DFT results

Q: What does RPBE//rev-vdW-DF2 give for CH3O* on I-precovered Mo(321), 6.3 I nm⁻² (1.11 nm² cell) (remark: the same calculation in rev-vdW-DF2 missed its lab check on clean surfaces)?
A: The ΔE_f (vs. CH4(g), H2O(g), H2(g)) is 0.76 eV and the change in adsorption energy relative to the clean surface (positive = weaker binding) is 0.93 eV.

Task: estimate the r2SCAN+rVV10 result for the band of the bend of OH bonded to Si (mixed with the Si-O stretch of OH bonded to Si; the higher in wavenumber of 2 such; 2 modes per cell) at the reacting site after the step Hf-O-H* + HfCl4 → Hf-O-HfCl3* + HCl (earlier: HfCl4 binds at O-H and loses Cl as HCl, then H2O replaces the grafted group's Cl with OH, releasing HCl (three times)) on α-cristobalite SiO2(101) with 4.9 single silanols per nm² (1.6 nm² cell) (remark: not checked against measurements; the product may have lower forms).
Answer: absolute IR intensity A per cell (E-field perpendicular to the surface) 220 km/mol

Q: What does harmonic transition-state theory on RPBE//rev-vdW-DF2 give for the reaction Ru(CH3)Cp(CO)2* → Ru(CH3)(CO)2* + (Cp)* on Ru(0001) precovered with 7.5 CO per nm² (1.59 nm² cell) (remark: the barrier may be too high, as the path starts above the reactants' lowest state; the path may rise further; only an estimate, as no saddle converged; may be too fast, as any rise to the separated fragments isn't counted; the reactant is unbound in this method, so this means little)?
A: The log₁₀ of the forward rate constant k_f (s⁻¹) at 200 °C is -5.9, the log₁₀ of the forward rate constant k_f (s⁻¹) at 300 °C is -2.6 and the log₁₀ of the forward rate constant k_f (s⁻¹) at 400 °C is -0.3.

Task: estimate the r2SCAN-D4/SMD//B3LYP-D4 result for the Si-Si oxidation step for Si in NH3/H2O2/H2O solution (cluster model: SiH2(SiH3)-SiH3) (3 further explicit waters, etchant at 1 mol/L, its parts already together, an alternative to the lowest path found, multistep oxidation) (remark: this method missed its lab check; rough, as a constrained structure stands in for a saddle).
Answer: Gibbs energy of activation at 25 °C taken as the largest increase from the reactants or any preceding minimum 49.4 kJ/mol

Q: What does r2SCAN on r2SCAN+rVV10 geometries give for a C atom (bonded to H, C and N; C-C 1.36 Å, C-N 1.38 Å) of intact adsorbed pyrrole on p(2×2) asymmetric-dimer reconstruction of clean Ge(100) (coverage 0.78 per nm²) (remark: less sure, as electrons probably drifted into a level that the hole pulls down)?
A: The net Bader charge of the core-ionized carbon atom, core-hole charge included is -0.79 e and the Bader electrons gained by the adsorbate upon core-hole creation (overestimates the charge transfer) is 0.31.

Q: What does r2SCAN with HSE06 band edges give for Ir on Al's site in InAl3As4 (P-43m) (an ordered alloy, in the growth that favours it most, with chemical potentials relative to the elements of -1.11 eV for Ir and -0.96 eV for Al) (remark: not checked against measurements)?
A: The formation energy with the Fermi level at midgap is 3.06 eV.

Task: estimate the transition-state theory on r2SCAN+rVV10 with RPBE's prefactor result for a single nickel adatom on cobalt (0001) subjected to 1.5% in-plane biaxial compression (remark: not checked against measurements; only a scale, as the barrier is under 3 kT).
Answer: adatom hop rate per path along the easy diffusion direction at 25 °C 4.1e+11 s⁻¹, adatom hop rate per path along the easy diffusion direction at 100 °C 5.9e+11 s⁻¹, adatom hop rate per path along the easy diffusion direction at 250 °C 8.9e+11 s⁻¹ and adatom hop rate per path along the easy diffusion direction at 400 °C 1.1e+12 s⁻¹

Q: What does HSE06 on r2SCAN+rVV10 geometries give for HfO2 (polar orthorhombic Pca2₁) doped with Y on 6.25% of the cation sublattice and charge-balanced by vacancies on 1.56% of O sites ((111) film at 0% biaxial strain, one quasi-random Hf30Y2O63 cell, uniform polarization reversal through the tetragonal structure) (remark: not checked against measurements)?
A: The polarization switching barrier is 64.9 meV per formula unit.

Task: estimate the optB88-vdW//rev-vdW-DF2 result for the reaction Ni(Me-amd)2* + H* → Ni(Me-amd)* + HMe-amd* on Ni(111) (HMe-amd: N,N'-dimethylacetamidine, Me-amd: N,N'-dimethylacetamidinate) (remark: the same calculation in rev-vdW-DF2 missed its lab check; the saddle is only one stage's, and another may be higher; DFT didn't follow the whole path).
Answer: activation energy E_a (reference: reactants adsorbed separately) 1.50 eV

Task: estimate the r2SCAN + harmonic transition-state theory result for an unbroken Si–Si bond near the interface of SiO2 with relaxed Si0.5Ge0.5(001) (0.7 Å into the Si0.5Ge0.5 from interface 2, total charge 0, reaction: Si-Si + HF → Si-F + H-Si) (remark: one path at one site in one model; only H's modes are counted; no tunnelling; not checked against measurements).
Answer: H/D KIE for the forward step at 125 °C 4.4, H/D KIE for the forward step at 400 °C 2.5, k_r,H/k_r,D at 125 °C 2.3 and k_r,H/k_r,D at 400 °C 1.7

Q: What does PBEsol give for antipolar Pbca-ZrO2 with 6.25% of the host cations replaced by gallium and 1.56% of the oxygen sites left vacant to compensate (clamped to the polar phase's (001) plane at +1% biaxial strain, in its own lowest orientation, one quasi-random Zr30Ga2O63 cell) (remark: not checked against measurements)?
A: The shortest pseudocubic lattice parameter is 4.975 Å, the intermediate pseudocubic lattice constant is 5.091 Å and the largest pseudocubic lattice parameter is 5.300 Å.

Task: estimate the LAK on r2SCAN geometries result for an In atom (bonded to 5 O; to 6 O without the defect; 2.26 Å from the defect) at an O vacancy with one H 2.8 Å away (charge -1; as H on metal; the missing O was bonded to 3 In; the metals nearest to the vacant site are In at 1.5 Å, In at 1.9 Å, In at 2.3 Å, In at 2.8 Å and In at 3.4 Å) in In-Zn-O in the amorphous phase (In:Zn at. ratio 5:1) (remark: such values missed their lab check, which had only other elements; a learned potential made the glass; metals trap two of the electrons, and in HSE06 such forms are almost never as stable as charge +1).
Answer: indium-115 quadrupolar coupling C_Q -136 MHz

Task: estimate the rev-vdW-DF2 result for O3* dissociation to O2* + O* on O/Rh(111) with an initial coverage of 9.9 O atoms/nm² (1.01 nm² cell) (remark: this method missed its lab check on clean surfaces' barriers; the layer rearranges into a higher form than its reference, and a lower one may exist; the saddle has no imaginary mode on a rigid slab; the search may have missed a lower arrangement of the layer).
Answer: reverse activation energy relative to the separately adsorbed products 1.75 eV

Task: estimate the transition-state theory with Eckart tunneling on PBE0-D3(BJ)//ωB97X-D3(BJ) result for the gas-phase protolysis Ir(EtCp)(CO)2 + HCl → IrCl(CO)2 + EtCpH (EtCpH: 1-ethylcyclopentadiene) (remark: the same calculation in ωB97M-V missed its lab check on rates; a lower saddle may exist).
Answer: log10 k at 100 °C (high-pressure limit, k in cm³ molecule⁻¹ s⁻¹) -28.9, log10 k at 200 °C (high-pressure limit, k in cm³ molecule⁻¹ s⁻¹) -25.7, log10 k at 300 °C (high-pressure limit, k in cm³ molecule⁻¹ s⁻¹) -23.5 and log10 k at 400 °C (high-pressure limit, k in cm³ molecule⁻¹ s⁻¹) -22.0

Task: estimate the HISS result for Ca on Hf's site next to interstitial F in monoclinic HfO2 (P21/c) (net spin 1 μB at charge -2 and 0 μB at charge -3, in a metastable form at charge -2) (remark: one charge is never the lowest (negative U); this method missed its lab check).
Answer: transition level ε(2−/3−) measured from the VBM 2.37 eV and transition level ε(2−/3−) measured down from the CBM 4.20 eV

Task: estimate the r2SCAN result for N on Si's site with added H near the interface of SiO2 on Si0.75Ge0.25(001) strained to Si (3.8 Å into the Si0.75Ge0.25 from interface 1) (remark: one site in one model; the passivant doesn't stay bonded at the defect; not checked against measurements).
Answer: binding energy of H relative to a free H atom (positive if bound), charge state 0 before and after binding 2.92 eV, H BE w.r.t. isolated atom (Fermi level at Si0.75Ge0.25 VB maximum, positive = bound) 2.92 eV, binding energy with respect to free atomic hydrogen for a mid-gap Fermi level in Si0.75Ge0.25 (positive means favourable) 2.84 eV and BE w.r.t. free H atom (positive = bound, E_F at Si0.75Ge0.25 CB edge) 2.55 eV

Task: estimate the rev-vdW-DF2//r2SCAN+rVV10 result for the ligand transfer F* + Ga(NMe2)3 → NMe2* + GaF(NMe2)2, which hands NMe2 to a top Li atom (originally bonded to 5 F) on (100) LiF surface (1.18 nm² cell) (remark: not checked against measurements).
Answer: energy of adsorption before the reaction step (negative if bound) -0.78 eV and overall reaction energy for the lowest-energy surface structure found, separated reactants to separated products 2.21 eV

Q: What does LAK on r2SCAN geometries give for a Zn atom (with a share of the trapped electrons; neighbours O at 1.87 and 2.00 Å; nearest metal Zn at 2.35 Å; 1.99 Å from the defect) at an O vacancy holding one H (charge -1; as H on metal; the missing O was bonded to 1 In and 3 Zn; nearest metals Zn at 1.9 Å, Zn at 2.0 Å, Zn at 2.1 Å, In at 2.6 Å and Zn at 3.1 Å) in In-Zn-O in the amorphous phase (In:Zn at. ratio 1:5) (remark: such values missed their lab check; a learned potential made the glass; metals trap two of the electrons, and in HSE06 such forms are almost never as stable as charge +1)?
A: The ⁶⁷Zn quadrupole coupling constant (C_Q) is 42.5 MHz and the electric field gradient asymmetry parameter is 0.79.

Task: estimate the harmonic transition-state theory on r2SCAN+rVV10//rev-vdW-DF2 result for SiH2Cl2* → SiH2Cl* + Cl* on Mo-precovered, Si-terminated Mo3Si(110) (17.7 Mo/nm²) (1.35 nm² cell) (remark: the same calculation in rev-vdW-DF2 missed its lab check on clean surfaces' barriers; may be too fast, as any rise to the separated fragments isn't counted; a reactant or product has no intact minimum; further bonds break past the saddle).
Answer: log10 of the reactive sticking coefficient at 300 °C 0.0

Task: estimate the r2SCAN molecular dynamics result for one impact of a neutral 50 eV Ar atom on Si(100)-(2×1), with one H on each dimer atom (incident along the normal, aimed at a point 0.1 Å from the middle of the widest gap between the top atoms, on a line that passes 1.91 Å from Si 1.2 Å below the top and 0.15 Å from Si 2.5 Å below the top, slab at 0 K, depths below the host's highest atom, negative above it) (remark: one trajectory, not a mean).
Answer: E_k(projectile) at t = 26.9 fs 26.35 eV, E_k(projectile) at t = 29.2 fs 12.32 eV, E_k(projectile) at t = 120.6 fs 0.22 eV, E_k(projectile) at t = 246 fs 0.06 eV, E_k(projectile) at t = 413.2 fs 0.06 eV and E_k(projectile) at t = 538.6 fs 0.02 eV

Task: estimate the PBEsol ΔSCF on r2SCAN geometries result for Sc on Si's site next to a vacancy of C in 4H-SiC (P63mc) (4H polytype, charge +1, on the C site with 4 Si at 1.88 to 1.90 Å and the Si site with 4 C at 1.88 to 1.89 Å, atom: C with 3 Si at 1.84 to 1.85 Å and 1 Sc at 2.17 Å, 2.2 Å from the defect) (remark: such values missed their lab check).
Answer: C 1s core-level shift relative to the same site in the perfect crystal -0.52 eV and C 1s core-level binding energy shift relative to the average over C sites in the perfect crystal -0.49 eV

Q: What does r2SCAN give for an O atom (bonded to 3 In; to 4 In without the defect; 2.91 Å from the defect) at interstitial H (charge -1; as H on metal; nearest metals In at 1.9 Å, In at 2.0 Å, In at 2.7 Å, In at 2.9 Å and In at 3.5 Å) in amorphous oxide with a metal composition of In:Ga:Zn = 4:1:1 (remark: such values missed their lab check; a learned potential made the glass; usually not the lowest form at this charge)?
A: The ¹⁷O quadrupolar coupling constant C_Q is 4.40 MHz and the electric field gradient asymmetry parameter is 0.11.

Q: What does HSE06 give for an O vacancy with added NH near the interface of amorphous SiO2 on amorphous InGaZnO4 (2.2 Å into the amorphous InGaZnO4 from interface 1) (remark: one site in one model; the passivant doesn't stay bonded at the defect)?
A: The total spin magnetization in charge state +6 is 0.00 μB.

Task: estimate the r2SCAN result for Ti-substituted Pca2₁ Hf0.5Zr0.5O2, 12.5% of cation sites (clamped to the polar phase's (111) plane at -2% biaxial strain, in its own lowest orientation, one quasi-random Hf14Zr14Ti4O64 cell) (remark: not checked against measurements).
Answer: shortest pseudocubic lattice parameter 4.984 Å, intermediate pseudocubic lattice constant 5.009 Å and largest pseudocubic lattice parameter 5.207 Å

Q: What does r2SCAN on HSE06 geometries give for the Zn-vacancy pair (Zn_Ga–V_O) in InGaZnO4 (P2/m, monoclinic) (Ga and Zn ordered in rows, charge 0, spin 1/2, on the O site with 2 Ga and 2 Zn at a mean 1.99 Å, about Cs symmetry, nucleus: In with 6 O at 2.16 to 2.21 Å, 4.86 Å from the atom with the most spin, mean of 2 alike) (remark: this charge is never the stable one)?
A: The quadrupolar coupling constant C_Q of ¹¹⁵In is 145 MHz and the net spin within the atom's Voronoi cell is 0.003 electrons.

Task: estimate the r2SCAN+rVV10//rev-vdW-DF2 result for NH2NH adsorbed on Ir(211) precovered with 1.6 acac per nm² (1.82 nm² cell, acac: acetylacetonate) (remark: the same calculation in rev-vdW-DF2 missed its lab check on clean surfaces; the layer rearranges into a higher form than its reference, and a lower one may exist; the layer has a lower arrangement that the search missed; the search may have missed a lower arrangement of the layer; the clean surface's cell may differ in width).
Answer: change in adsorption energy relative to the clean surface (positive = weaker binding) 0.27 eV

Q: What does r2SCAN+rVV10 give for the reaction Si-O + H2 → Si-H + H-O of one molecule with one Si-O bond in non-crystalline Al2SiO5 (mean over 3 typical bonds) (remark: this method missed its lab check on reaction energies; a learned potential made the glass; the search is unsure in glasses with a metal; at some sites the attacked bond doesn't fully break)?
A: The energy of reaction from the separated gas molecule and glass, negative when energetically favored is 1.53 eV.

Q: What does HSE06 give for the Nb-Sr pair (Nb_Zr–Sr_Zr) in monoclinic ZrO2 (in its lowest form at each charge) (remark: the pair may not be bound; the supercell may bias an open shell's anisotropy; it may have changed its form; not checked against measurements)?
A: The E_form(ε_biax = -2%) − E_form(ε_biax = 0), (001) plane, q = -3, E_F = E_V is 787 meV.

Q: What does HSE06 ΔSCF on r2SCAN+rVV10 geometries give for a surface Cu atom (bonded to 2 O, and to C and Mo of the adsorbate; 0.8 Å below the adsorbate-free surface's top heavy atom) beside intact adsorbed Mo(CO)6 on bare Cu2O(111) (coverage 0.81 per nm²) (remark: its lab check passed, but had no case like this; another termination may be more stable; the surface is metastable, as it has a lower form; partly dissociated, with a bond stretched by over 18%; includes a rearrangement of the slab; its calibration, in a metal, may not carry over; a bond of the surface opens; less sure for a transition metal in a compound)?
A: The Cu 2p3/2 core ionization energy (relative to the vacuum level of the surface with no adsorbate, calibrated using one experimental peak) is 937.66 eV.

Q: What does r2SCAN ΔSCF on r2SCAN+rVV10 geometries give for a Si atom (in C5H16NSi2; bonded to N and 2 C, and to Pt of the surface) of reacted SiMe3(NHSiMe3) (split into C5H16NSi2 (on Pt) and CH3 (on Pt)) on clean Pt(111) surface (coverage 0.94 per nm²) (remark: not checked against measurements; other products may be lower)?
A: The core-level Si 2p3/2 binding-energy shift (relative to Si bonded to N and 3 C in gaseous SiMe3(NHSiMe3), after adding the adsorbate-free surface's work function) is -0.07 eV, the initial-state part of the Si 2p3/2 shift (relative to Si bonded to N and 3 C in gaseous SiMe3(NHSiMe3), after adding the adsorbate-free surface's work function) is 2.43 eV and the final-state (screening) part of the Si 2p3/2 shift (relative to Si bonded to N and 3 C in gaseous SiMe3(NHSiMe3), after adding the adsorbate-free surface's work function) is -2.50 eV.

Task: estimate the DD-PBE0 on HSE06 geometries result for the Si-Si pair (Si_Al–Si_Al) in theta-Al2O3 (charge +1, spin 1/2, on the Al site with 4 O at a mean 1.77 Å and the Al site with 4 O at a mean 1.77 Å, about Cs symmetry, nucleus: Al with 6 O at 1.86 to 2.00 Å, 3.31 Å from the atom with the most spin) (remark: this charge is never the stable one).
Answer: quadrupole coupling constant C_Q(²⁷Al) 3.58 MHz and net spin within the atom's Voronoi cell 0.018 electrons

Task: estimate the ωB97M-V/SMD//B3LYP-D4 result for the cleavage of the Ti-O bond in Ti(OSiH3)2(OH)-OSiH3 (a model cluster for Ti silicate) by aqueous H3PO4 (3 further explicit waters, etchant at 1 mol/L, a path on which the metal first binds the new group) (remark: this method missed its lab check; rough, as its top isn't a saddle; the metal has fewer neighbors than in many solids, so may react far more easily than its film; the metal may hold too few waters; ωB97M-V's barriers on metals are below measured ones; forms with a further bridge, which can be much lower, were left out).
Answer: gas-phase ΔE_el part of the activation Gibbs energy at 25 °C 57.7 kJ/mol, continuum solvation contribution to ΔG‡ at 25 °C 7.0 kJ/mol, ΔZPVE term in ΔG‡ (25 °C) -9.0 kJ/mol, thermal enthalpy contribution to ΔG‡ at 25 °C 0.5 kJ/mol and −TΔ‡S (25 °C) -3.2 kJ/mol